{"compound": "clean (0001) facet of Ru", "system": "HfCl4 adsorbed on a full inhibitor layer of methanesulfonic acid (bound by MeSO3H → CH3SO3* + ½ H2; 5.7 per nm²), supercell area of 1.57 nm²", "method": "rev-vdW-DF2//r2SCAN+rVV10", "remark": "not checked against measurements", "molecular adsorption energy, E(surface + molecule) − E(surface) − E(molecule) [eV]": -1.42}
{"compound": "clean (110) facet of W", "system": "dimethylbis(methylcyclopentadienyl)hafnium adsorbed on a full inhibitor layer of aniline (bound by aniline → C6H6N* + ½ H2; 2.0 per nm²), supercell area of 1.48 nm²", "method": "rev-vdW-DF2//r2SCAN+rVV10", "remark": "not checked against measurements", "molecular adsorption energy, E(surface + molecule) − E(surface) − E(molecule) [eV]": -0.93}
{"compound": "amorphous Al2O3 with 7.2 OH per nm²", "system": "bis(tert-butylimido)bis(dimethylamido)molybdenum adsorbed on a full inhibitor layer of aniline (bound by aniline + OH* → C6H6N* + H2O; 4.5 per nm²), less one molecule per cell,, 1.11 nm² cell", "method": "r2SCAN+rVV10", "remark": "not checked against measurements; crowded by its periodic images; one patch of a glass that a learned potential made; the slab has a lower form", "molecular adsorption energy, E(surface + molecule) − E(surface) − E(molecule) [eV]": -0.86}
{"compound": "amorphous Si₃N₄ with 4.3×10¹⁴ cm⁻² NH₂ and 4.3×10¹⁴ cm⁻² NH", "system": "HfCl4 adsorbed on a full inhibitor layer of butyltrihydroxysilane (bound by Si(nBu)(OH)3 + NH2* → SiC4H11O3* + NH3; 3.4 per nm²), supercell area of 1.16 nm²", "method": "HSE06-D3(BJ)//r2SCAN+rVV10", "remark": "not checked against measurements; includes a rearrangement of the surface; it binds more strongly between the inhibitors; one patch of a glass that a learned potential made; the slab has a lower form", "molecular adsorption energy, E(surface + molecule) − E(surface) − E(molecule) [eV]": -1.04}
{"compound": "amorphous SiO2 with 4.1 OH per nm²", "system": "MoF6 adsorbed on a full inhibitor layer of bis(dimethylamino)dimethylsilane (bound by SiMe2(NMe2)2 + H* → SiC4H12N* + C2H7N; 2.1 per nm²), less one molecule per cell,, 1.45 nm² cell", "method": "optB88-vdW//r2SCAN+rVV10", "remark": "not checked against measurements; its electronic state is in doubt; one patch of a glass that a learned potential made; the reference layer relaxed to a lower form; the slab has a lower form", "molecular adsorption energy, E(surface + molecule) − E(surface) − E(molecule) [eV]": -0.61}
{"compound": "bare Mo(110)", "system": "trimethylgallium adsorbed on a full inhibitor layer of aniline (bound by aniline → C6H6N* + ½ H2; 2.6 per nm²), less one molecule per cell,, 1.54 nm² cell", "method": "r2SCAN+rVV10", "remark": "not checked against measurements", "molecular adsorption energy, E(surface + molecule) − E(surface) − E(molecule) [eV]": -1.98}
{"compound": "amorphous HfO₂ with 6.7 OH/nm²", "system": "HfCl4 adsorbed on a full inhibitor layer of butanethiol (bound by BuSH + OH* → C4H9S* + H2O; 3.3 per nm²), less one molecule per cell,, supercell area of 1.19 nm²", "method": "ωB97M-V//r2SCAN+rVV10", "remark": "not checked against measurements; one patch of a glass that a learned potential made", "molecular adsorption energy, E(surface + molecule) − E(surface) − E(molecule) [eV]": -1.79}
{"compound": "pristine TiN(100)", "system": "MoF6 adsorbed on a full inhibitor layer of butylphosphonic acid (bound by BuPO3H2 → PC4H10O3* + ½ H2; 5.6 per nm²), less one molecule per cell,, supercell area of 1.78 nm²", "method": "r2SCAN+rVV10", "remark": "not checked against measurements; it binds more strongly between the inhibitors; the adsorbed precursor is ionized, so this holds only at about one per cell", "molecular adsorption energy, E(surface + molecule) − E(surface) − E(molecule) [eV]": -1.68}